Within LDA, SiGe5C4 (space group Cm) is found to have a density of states within about 0.4 eV of the Fermi level of 0.089 states/eV per atom and an energy of mixing from Ge3C2 and Si3C2 in the Imm2 structure of -27.49 meV/atom. Sn substituting for Al in CoGa4Al (space group I4/mcm) (1 in 4) was studied in r²SCAN, where its density of states within about 0.4 eV of the Fermi level equals 0.330 states/eV per atom. Within HSE06, a neutral missing N atom (next to 5 Ta) in MoTa2N3 (space group Pmc2_1) (24-atom cell) is found to have a density of states within about 0.4 eV of the Fermi level of 0.403 states/eV per atom. MnAl (space group P4/mmm) was studied in PBEsol, where its density of states within about 0.4 eV of the Fermi level equals 0.595 states/eV per atom, its spin polarisation near the Fermi level equals -40.17 % and its largest spin moment on one atom equals 2.285 μB. Experiment gives MnAl (τ, P4/mmm) an ordered moment of 1.94 μB (for Mn). Within r²SCAN, a neutral O vacancy (next to 4 Y) in Y6VO12 (space group R-3) (38-atom cell) (remark: doubtful: the cell isn't fully relaxed) is found to have a density of states within about 0.4 eV of the Fermi level of 0.000 states/eV per atom, a net spin moment of the cell of 0.000 μB and a largest spin moment on one atom of 0.000 μB. Within LDA, InTi4SiC2 (space group P-6m2) is found to have a density of states within about 0.4 eV of the Fermi level of 0.400 states/eV per atom. Within r²SCAN, Zn6Pd5 (space group C2/m) is found to have a density of states within about 0.4 eV of the Fermi level of 0.293 states/eV per atom. Within HSE06, Sn2NiY6 (space group P-62m) is found to have a density of states within about 0.4 eV of the Fermi level of 0.970 states/eV per atom. Cu3SiTe4 (space group I-42m) was studied in r²SCAN, where its density of states within about 0.4 eV of the Fermi level equals 0.441 states/eV per atom. Within rev-vdW-DF2, Cu4La2GeSbP2 (space group I2_12_12_1) is found to have a density of states within about 0.4 eV of the Fermi level of 0.232 states/eV per atom. A Bi-on-S substitution (site 2 of 3) in VMoS3Se (space group Pmm2) (1 in 12) was studied in rVV10, where its density of states within about 0.4 eV of the Fermi level equals 0.585 states/eV per atom. NiRh2MgC (space group P4/mmm) was studied in optPBE-vdW (remark: doubtful: the average over energy may be far from the value at the Fermi level itself, and can even change the other way), where its density of states within about 0.4 eV of the Fermi level equals 0.412 states/eV per atom. Within LDA, Sc10Sb3As5Se2 (space group Pm) is found to have a density of states within about 0.4 eV of the Fermi level of 0.310 states/eV per atom. Within r²SCAN, Bi4PdRh (space group P4/mmm) is found to have a density of states within about 0.4 eV of the Fermi level of 0.449 states/eV per atom. A Ga-on-Ge substitution in Cu3LaGe2 (space group P6_3/mmc) (1 in 12) was studied in HSE06, where its density of states within about 0.4 eV of the Fermi level equals 0.337 states/eV per atom. Within r²SCAN, a B-on-C substitution (next to 6 Nb) in Nb5TiC2N4 (space group P1) (1 in 8) is found to have a density of states within about 0.4 eV of the Fermi level of 0.376 states/eV per atom.